First-principles data

| Crystal | Functional | Entropy of reaction at 298 K and 1 bar [J/(mol K)] | ΔZPE_rxn [kJ/mol] |
|---|---|---|---|
| the gas-phase ligand exchange SnH(CH3)3 + BH3 → SnH2(CH3)2 + BH2CH3 | ωB97X-D3(BJ) | 19.8 | 1.1 |